r²SCAN predicts that the (101) face of SrAg2 (Imma) (Sr termination above 2 Ag) has a change in distance of the outermost Sr atoms from the slab midplane on relaxation of -0.30 Å.

HSE06 predicts that the P-vacancy pair (P_Si–V_Si) in 3C-silicon carbide (remark: P_Si–v_Si(+1) can rearrange into a lower defect; P_Si–v_Si can rearrange into a lower defect; another spin is within 0.1 eV) has a total magnetization for charge state q = +1 of 0 μ_B.